Computed values

| Crystal | Case | Method | Remark | ¹⁷O NMR quadrupolar coupling parameter C_Q [MHz] |
|---|---|---|---|---|
| amorphous InGaZnO4 | O atom (bonded to 2 In, 1 Ga and 1 Zn; 3.75 Å from the defect) at an O vacancy holding one H (charge +1; as H on metal; the missing O was bonded to 1 In and 3 Ga; nearest metals Ga at 2.0 Å, Ga at 2.3 Å, Ga at 2.4 Å, In at 2.5 Å and Ga at 3.7 Å) | LAK on r2SCAN geometries | such values missed their lab check; a learned potential made the glass; the sign means little, as η is near 1 | 2.39 |